* P2 Se4 Ti3 Zr1 (space group Pm): r2SCAN+D3(BJ) average distance between Ti and its 6 nearest neighbours 2.528 Å, average distance between Zr and its 6 nearest neighbours 2.618 Å
* Ge1 Te4 Ti1 (space group P21212): DFT-r2SCAN average distance between Ti and its 6 nearest neighbours 2.759 Å
* SnTi2S5Se (space group Cm): r2SCAN+rVV10 average distance between Ti and its 6 nearest neighbours 2.457 Å
* TiW2MoS2Se6 (space group Pmm2): r2SCAN+D3(BJ) average distance between Ti and its 6 nearest neighbours 2.474 Å
* O8 Sn2 Ti1 V1 (space group Immm): DFT-HSE06 average distance between Ti and its 6 nearest neighbours 1.957 Å